Computed values

compound  symmetry  system  lab value  theory  remark  result
K2La2ZrSn3O12  I4mm  -  -  PBE0+D3(BJ)-ATM  -  calculated bandgap energy 4.81 eV
eta-Ta2N3  Pnma  -  -  DFT (PBE)  -  density of states N(E) averaged over approximately EF ± 0.4 eV 0.268 states/eV per atom
Pb3S2Se(11-20) surface  P-3m1  4.2 Å film  -  DFT (PBEsol)  -  VBM depth below vacuum 4.83 eV
Sn2GeSiO8  Cmm2  Bi substituting for Sn (site 2 of 2), 1 in 4  -  DFT (PBE)  doubtful  calculated widest band gap in the vicinity of the Fermi level 0.603 eV
GeSi7  R3m  Ga substituting for Ge, under +1% of biaxial strain in the (0001) plane ({111} on the underlying cubic axes), 1 in 4  -  DFT-LDA  -  substitution energy E_sub 0.64 eV
Si2CGe  P3m1  -  -  DFT (PBEsol)  -  cell length a 3.421 Å; lattice constant c 5.955 Å
C54 TiSi2(001) surface  -  4.3 Å film  -  DFT (PBEsol)  doubtful: it includes the strain energy of another functional's geometry  surface energy per unit area 2.14 J m-2
Si3C  P-4m2  -  -  DFT (PBEsol)  -  average volume per atom 14.6 Å³/atom
AlIn3Sb2As2  Cmm2  -  -  DFT (PBEsol)  -  mean separation ⟨d⟩ between antimony and its 4 closest neighbors 2.755 Å
SiGe(11-20) surface  P3m1  7.9 Å film, hydrogen-capped  -  DFT (PBE)  -  electron affinity χ 3.07 eV
Cu3Pt intermetallic  Pm-3m  (111) surface, 4.3 Å film  -  MACE-MPA-0 (machine-learned potential)  -  surface energy per unit area 1.31 J m-2
Ru2RhPt intermetallic  Pmm2  -  -  SCAN  -  density of states N(E) averaged over approximately EF ± 0.4 eV 1.194 states/eV per atom
cesium rubidium calcium arsenide (Cs4RbCa2As3)  I4/mmm  -  -  RPBE  -  me* 0.21 m0
As2O3  Fdd2  2D form, 3 layers  bulk As2O3 (monoclinic, P21/c): band gap = 4.0 eV  HSE06@PBE  -  calculated bandgap energy 4.84 eV
δ′-Ti2N(001) surface  -  4.4 Å film  -  r2SCAN meta-GGA  -  work function φ 3.27 eV
delafossite CuAlO2  R-3m  -  -  MACE-MPA-0 (machine-learned potential)  -  Γ-point frequency of the computational cell's topmost phonon branch 722.4 1/cm